Compound, Symmetry, System, Functional, Remark, Result, experiment
zinc-blende InSb, F-43m, "(110) surface, 11.5 Å film", LAK, -, electron affinity (EA) 3.81 eV, "electron affinity 4.59 eV (single crystal, (110) face, photoelectric threshold minus gap)"
Li2Ga, "Cmcm, No. 63", "substitutional Zn on the Ga site, 1 out of 12", vdW-DF2, -, DOS within ~0.4 eV of EF 0.264 states/eV per atom, -
WHfS4, P-6m2, "P substituting for S (next to 3 Hf), 25% P", r2SCAN+D3(BJ), -, DOS within ~0.4 eV of EF 0.237 states/eV per atom, -
(11-20) ordered Hf0.5Zr0.5N surface, "P-6m2, No. 187", 7.9 Å thick layer, DFT-PBEsol, -, DOS within ~0.2 eV of EF 0.544 states/eV per atom, -
ScInAl2O6, "R3, No. 146", -, DFT-PBEsol, doubtful, harmonic average of the effective mass of holes over crystal directions 1.609 m_0, -
(010) ordered Sn0.5Si0.5O2 surface, "Cmmm, No. 65", 6.4 Å thick layer, rigid-ion Morse (force field), -, E_surf 1.79 J/m^2, -
Sc2CN, "P4/mmm, No. 123", -, DFT (LDA), -, volume per atom 11.5 Å^3/atom, -
ordered MoS0.5Se1.5, "Cm, No. 8", -, HSE06@PBE, -, calculated minimum direct energy gap 1.703 eV, -
dibismuth tritelluride, "R-3m, No. 166", "freestanding sheet, 2 monolayers", PBE+D3(BJ), -, valence band maximum below the vacuum level 4.96 eV, Bi2Te3 (R-3m): ionisation energy 5.3 eV (photoemission threshold)
Pd2NiIr5Si8, "Cm, No. 8", -, MACE-MPA-0 (machine-learned potential), -, bulk modulus K 184 GPa, -
In2Al3As4Sb, "Cm, No. 8", -, DFT-PBE, -, unit-cell parameter a 7.332 angstrom; b-axis lattice constant 4.236 angstrom; unit cell dimension c 17.64 angstrom, -
plumbous oxide, "P4/nmm, No. 129", "freestanding sheet, layer count 1", r2SCAN+rVV10, -, electron affinity (EA) 1.73 eV, -
(110) BSbO4 surface, "I41/amd, No. 141", 6.7 Å thick layer, DFT-r2SCAN, -, electron affinity (EA) 6.36 eV, -
Bi2InSbTe6, Cm, -, PBE+D3(BJ), -, mean Sb–neighbor distance (6 nearest neighbors) 3.116 angstrom; mean In–neighbor distance (6 nearest neighbors) 3.040 angstrom, -
In2GeSiO7, "Cm, No. 8", -, SevenNet-l3i5 (machine-learned potential), -, GH 50.50 GPa; Hill-averaged Young's modulus 134.4 GPa; Poisson's ratio from the Hill-averaged bulk and shear moduli 0.331; isotropic aggregate VP 6.214 km/s; S-wave velocity of the polycrystalline material 3.124 km/s; elastic Debye temperature θD 444.7 K, -
(010) YSc2AlN4 surface, "C2/m, No. 12", 6.4 Å thick layer, DFT-PBEsol, doubtful: it includes the strain energy of another functional's geometry, E_surf 2.31 J/m^2, -
InCr3O4Cl4, "Fmm2, No. 42", -, PBE+U, -, net magnetization 0.75 μB/atom, -
Ru9Rh, "P-6m2, No. 187", "substitutional Pd on the Ru site (site 4 of 5), 11.1% Pd substitution", LAK, -, DOS within ~0.4 eV of EF 0.913 states/eV per atom, -
Tl2FeGeTe4, "I-42m, No. 121", -, DFT-PBEsol, -, E_form -0.06 eV per atom, -
Li4NCl, R-3m, "(11-20) surface, 7.2 Å film", HSE06@PBE, -, valence band maximum below the vacuum level 4.30 eV, -
Pb6S5Se, P-3m1, "(10-10) surface, 3.7 Å film", DFT-PBEsol, doubtful: it includes the strain energy of another functional's geometry, E_surf 0.49 J/m^2, -
(11-20) CdPbSeTe surface, "P3m1, No. 156", 4.6 Å thick layer, DFT-PBEsol, -, E_surf 0.18 J/m^2, -
TiBr3, -, sheet, DFT-PBE, -, largest on-site spin moment 0.772 Bohr magnetons, -
(110) zinc-blende mercury(II) selenide surface, "F-43m, No. 216", 13.1 Å thick layer, WC, -, electron affinity (EA) 4.89 eV, -